Computed values

compound; system; theory; remark; Franck–Condon level for the +1 → +2 charge change, measured up from the VBM of monolayer MoS2 [eV]; structural relaxation energy after vertical charging, q = +1 to q = +2 [eV]; mass-weighted distortion ΔQ (+2/+1) [amu^½ Å]
vacant O site near the amorphous Al2O3/monolayer MoS2 interface; a-Al2O3 side, 4.8 Å from interface 2, site with 3 Al nearest neighbors; HSE06+D3(BJ); "one site in one model; one charge is only metastable; a lower structure may be missing; this method missed its lab check; includes rebonding"; 1.06; 1.99; 4.4